First-principles data

When the (111) surface of PtCu2Be9 [P-4m2] is calculated with r²SCAN, the E_surf is 2.39 J m⁻². We ran r²SCAN on the (012) surface of Ni3PdSi4 [P21/m] (no spin) and found that its E_surf is 1.54 J m⁻². We ran r²SCAN+rVV10 on PbSn₂GeTe₄ (112̄0) [R3m, #160] and found that its E_surf is 0.43 J m⁻². We ran r²SCAN on Y₂Ni₂Sn (013) [Immm, #71] (spin-restricted) and found that its E_surf is 1.36 J m⁻². When the (103) surface of SbAsS3 [Pnma] is calculated with r²SCAN+rVV10, the E_surf is 0.24 J m⁻². We ran r²SCAN on Ti₂RuAu₂ (001) [I4/mmm, #139] and found that its E_surf is 1.61 J m⁻². When BaZn₂Al₂N₄ (130) [P4/m, #83] is calculated with r²SCAN, the E_surf is 1.21 J m⁻². When the (111) surface of Sr2PtO3 [Pmm2] is calculated with r²SCAN+rVV10 (remark: may be polar), the E_surf is 1.14 J m⁻². We ran r²SCAN on Fe₂Co (101) [P4/mmm, #123] and found that its E_surf is 2.86 J m⁻². We ran r²SCAN+rVV10 on diyttrium carbide electride (101̄4) [R3̄m, #166] and found that its E_surf is 1.08 J m⁻². When the (01-1) surface of Bi8In3IrTa3SbO28 [P1] is calculated with r²SCAN, the E_surf is 0.84 J m⁻². We ran r²SCAN on the (100) surface of Mg3SbN [Pm-3m] and found that its E_surf is 1.03 J m⁻².